DFT results

At the r2SCAN + Landauer transport level, Cu substituting for Si at the Σ3 (112)[1-10] symmetric tilt grain boundary of fluorite CoSi2 (2.89 solute atoms per nm²) (remark: this method missed its lab check on pure metals' clean boundaries; may not be converged) shows a solute-induced increase in specific grain boundary resistance of -0.010 fΩ m², a RA product of 1.70 fΩ m², a 1 − T̄ (T̄ = mean electron transmission probability) of 58.0 % and an area-normalised Landauer conductance, G/A of 0.3407 ×10¹⁵ S/m².
At the rev-vdW-DF2//r2SCAN+rVV10 level, the reaction Sn(NMe2)4 → Sn(NMe2)3* + NMe2* (dissociative adsorption) on bare α-quartz SiO2(0001), closed by siloxane bridges (1.44 nm² cell) (remark: r2SCAN+rVV10 missed its lab check on barriers; another bond may react more easily; may be largely strain) shows a barrier for the reverse reaction of 0.03 eV.
At the r²SCAN level, an O atom (neighbours Ga at 1.82 Å (which has 4 O), Ga at 1.83 Å (3 O), Zn at 2.08 Å (4 O); 2.69 Å from the defect) at an O vacancy holding one H (charge +1; as H on metal; the missing O was bonded to 2 Ga and 1 Zn; nearest metals Ga at 1.8 Å, Ga at 1.8 Å, Zn at 2.6 Å, Zn at 3.2 Å and Ga at 3.4 Å) in amorphous In-Ga-Zn oxide (In:Ga:Zn = 1:3:6) (remark: not checked against measurements; a learned potential made the glass; without the cell's charged background, about 0.2 eV higher per unit of positive charge; with the core hole its sign may differ) shows an O 1s binding energy shift in the initial-state approximation, relative to the O mean in the pristine film of 0.73 eV and an initial-state oxygen 1s core-electron binding energy minus that of the same atom without the defect of 0.35 eV.
At the DD-PBE0 on HSE06 geometries level, the vacancy-tungsten pair (VO–WHf) in baddeleyite-type hafnium oxide (charge 0, spin 1, on the O site with 4 Hf at a mean 2.20 Å, about C1 symmetry, nucleus: Hf with 6 O at 2.01 to 2.27 Å, 3.32 Å from the atom with the most spin) (remark: hardly checked against measurements for such a metal; the isotropic part lacks core polarization) shows an isotropic component of the ¹⁷⁷Hf hyperfine tensor of -9.43 MHz and a dipolar ¹⁷⁷Hf hyperfine coupling constant T (A∥ = a_iso + 2T) of -0.80 MHz.